Computed values

Compound & Symmetry & Case & Functional & Remark & Result & expt. \\
\hline
cubic AlAsO$_4$ & F$\bar{4}$3m & - & r2SCAN & - & calculated E$_g$ 4.9 eV & - \\
beta′-MoO$_3$ & P2$_1$/c & +6.75% shear strain between [010] and [001] & PBEsol & - & softest optical mode frequency at q = 0 (negative if unstable) 53.73 cm-1; mean high-frequency relative permittivity 5.994; orientationally averaged refractive index in the long-wavelength limit 2.448 & unstrained MoO3 (Pnma): electronic permittivity = 5.7, refractive index = 2.3 \\
CaPdSb2O6 & R3 & - & MN12-L & - & CBM effective mass 0.92 m_e & - \\
BaMgPd2Zn2 & P-3m1 & +1% biaxial strain in the (11-20) plane & r2SCAN+SOC & - & mean density of states in a window of roughly ±0.2 eV centred on E$_F$ 0.403 states/eV per atom; strain-induced change in total energy 0.845 meV/atom; average of the two in-plane principal stresses (tension taken as positive) 0.698 GPa & - \\
orthorhombic LiAlSi$_2$O$_6$ & C222 & - & SCAN & - & calculated lowest direct band-gap energy E$_{dir}$ 5.903 eV & - \\
cubic Rb$_2$TaMnF$_6$ & Fm$\bar{3}$m & - & PBEsol+SOC & - & calculated E$_g$ 0.0 eV & - \\
orthorhombic AgCu$_2$PS$_4$ & Pmn2$_1$ & - & MACE-MPA-0 (machine-learned potential) & - & formation energy -0.3 eV atom⁻¹ & - \\
tetragonal EuIr$_2$Ge$_2$ & I4/mmm & on the lattice of CaIr2Ge2 & PBEsol & without LO-TO splitting & maximum zone-center phonon frequency (no LO-TO splitting) 285 cm-1 & - \\
tetragonal Al$_2$PtPd & P4/mmm & on the lattice of Mg2PtPd & optB88-vdW & - & mean density of states in a window of roughly ±0.2 eV centred on E$_F$ 0.382 states/eV per atom; average electron speed at the Fermi level 7.536 10⁵ m/s & - \\
monoclinic Zn$_2$Si$_2$P$_2$SbAs & C2 & - & LDA & - & formation energy -0.2 eV atom⁻¹ & - \\
tetragonal Sn$_4$SSe$_2$Te & P4/mmm & - & HISS & - & calculated E$_g$ 0.0 eV & - \\
trigonal Cd$_5$Hg$_3$S$_8$ & P3m1 & -3% biaxial strain in the (0001) plane & HSE06 & - & softest optical mode frequency at q = 0 (negative if unstable) 16.46 cm-1 & - \\
tetragonal W$_2$IrRu & I4/mmm & - & HSE06 & - & incompressibility 358 GPa & - \\
rhombohedral Zr$_2$BiSb & R3m & -2.25% uniaxial strain along [0001] & r2SCAN & without LO-TO splitting & maximum zone-center phonon frequency (no LO-TO splitting) 216 cm-1 & - \\
rhombohedral CaAgSeCl & R$\bar{3}$m & +1.5% biaxial strain in the (0001) plane & HSE06+D3 & - & softest optical mode frequency at q = 0 (negative if unstable) 45.20 cm-1 & - \\
ZrCu2Ni2Ga & Imm2 & +1% biaxial strain in the (001) plane & PET-OMat-S (machine-learned potential) & without LO-TO splitting & maximum zone-center phonon frequency (no LO-TO splitting) 355 cm-1 & - \\
tetragonal BaSrF$_4$ & P4/nmm & 2 + 2 superlattice & PBEsol & - & double refraction (n$_e$ − n$_o$) 0.002 & - \\
monoclinic W$_2$TaMo$_3$ & P2/m & - & HSE06 & - & mean density of states in a window of roughly ±0.2 eV centred on E$_F$ 0.296 states/eV per atom & - \\
tetragonal NiAu$_4$Li & P4/mmm & - & LDA & - & calculated E$_g$ 0.0 eV & - \\
monoclinic TiTaAl$_2$ & P2/m & - & r2SCAN & - & mean density of states in a window of roughly ±0.2 eV centred on E$_F$ 0.810 states/eV per atom; average electron speed at the Fermi level 3.039 10⁵ m/s & - \\
rhombohedral KAgF$_6$ & R$\bar{3}$m & - & DD-RSH-CAM & - & calculated E$_g$ 6.3 eV & - \\
hexagonal TiCoGe & P$\bar{6}$2m & +1.2% biaxial strain in the (0001) plane & PBEsol & - & calculated E$_g$ 0.0 eV & - \\
CsScCdCl6 & P312 & - & r2SCAN & without LO-TO splitting & maximum zone-center phonon frequency (no LO-TO splitting) 309 cm-1 & - \\
Cd4ZnSTe4 & R3m & -1.5% biaxial strain in the (11-20) plane & PBEsol & - & softest optical mode frequency at q = 0 (negative if unstable) 20.58 cm-1 & - \\